First-principles data

Crystal, Symmetry, System, Method, Thermoelectric power at 900 K and a carrier density of 1e+18 cm⁻³ [μV/K], Thermoelectric power at 900 K and a carrier density of 1e+19 cm⁻³ [μV/K], Thermoelectric power at 900 K and a carrier density of 1e+20 cm⁻³ [μV/K], Thermoelectric power at 900 K and a carrier density of 1e+21 cm⁻³ [μV/K]
Sr₆SbP₃, P2₁/m, n-type carriers, HSE06+SOC, -568, -377, -216, -105